{"formula": "Cr2CdC", "sg": "R3m", "case": "on the lattice of Cr2AlC", "xc": "GGA-PBEsol", "average DOS within approximately ±0.2 eV of the Fermi level [states/eV per atom]": 0.968, "avg. Fermi velocity vF [10⁵ m/s]": 2.229, "Hill-averaged shear modulus GH [GPa]": 141.8, "VRH-averaged elastic modulus E [GPa]": 365.1, "C11 [GPa]": 472.9, "C12 [GPa]": 164.3}
{"formula": "PbHgSTe", "sg": "I-4m2", "xc": "r²SCAN", "average DOS within approximately ±0.2 eV of the Fermi level [states/eV per atom]": 0.264}
{"formula": "half-Heusler TbPtBi", "case": "on the lattice of TbPtSb", "xc": "LDA (VWN)", "average DOS within approximately ±0.2 eV of the Fermi level [states/eV per atom]": 3.667, "avg. Fermi velocity vF [10⁵ m/s]": 0.275, "spin polarization near the Fermi level [%]": -98.35, "largest single-site spin moment (m_max) [Bohr magnetons]": 5.891}
{"formula": "Sc4ZrN5", "sg": "I4/m", "xc": "AM05", "average DOS within approximately ±0.2 eV of the Fermi level [states/eV per atom]": 0.144}
{"formula": "Sc5SiTe4", "sg": "I4/m", "case": "+4.5% biaxial strain in the (001) plane, other dimensions held", "xc": "r²SCAN", "average DOS within approximately ±0.2 eV of the Fermi level [states/eV per atom]": 0.640, "strain energy [meV atom⁻¹]": 37.31, "mean biaxial stress (tension positive) [GPa]": 4.570}
{"formula": "CoMo2Ru3", "sg": "P-6m2", "case": "on the lattice of WMo2Ru3", "xc": "r²SCAN", "average DOS within approximately ±0.2 eV of the Fermi level [states/eV per atom]": 0.950, "spin polarization near the Fermi level [%]": -17.54, "largest single-site spin moment (m_max) [Bohr magnetons]": 2.017}
{"formula": "AlSe (aluminum monoselenide)", "sg": "Fm-3m", "case": "on the lattice of InSe", "xc": "HSE", "average DOS within approximately ±0.2 eV of the Fermi level [states/eV per atom]": 0.493, "avg. Fermi velocity vF [10⁵ m/s]": 7.865}
{"formula": "TiMoSe4", "sg": "Cmm2", "case": "on the lattice of WMoSe4", "xc": "vdW-DF-cx", "average DOS within approximately ±0.2 eV of the Fermi level [states/eV per atom]": 0.604}
{"formula": "RuMnPt3Ni", "sg": "P4mm", "case": "at 2 GPa", "xc": "MGGAC", "remark": "doubtful", "average DOS within approximately ±0.2 eV of the Fermi level [states/eV per atom]": 0.813, "spin polarization near the Fermi level [%]": -33.94, "largest single-site spin moment (m_max) [Bohr magnetons]": 4.094}
{"formula": "Sb2STe2", "sg": "Imm2", "case": "on the lattice of Ga2STe2", "xc": "r²SCAN", "average DOS within approximately ±0.2 eV of the Fermi level [states/eV per atom]": 0.420}
{"formula": "GeSiC", "sg": "Ima2", "case": "at 6 GPa", "xc": "r²SCAN+D3(BJ)", "average DOS within approximately ±0.2 eV of the Fermi level [states/eV per atom]": 0.333}
{"formula": "hexagonal tungsten carbide", "sg": "P-6m2", "case": "+0.75% biaxial strain in the (11-20) plane", "xc": "HSE", "average DOS within approximately ±0.2 eV of the Fermi level [states/eV per atom]": 0.085, "strain energy [meV atom⁻¹]": 3.491, "mean biaxial stress (tension positive) [GPa]": 7.247}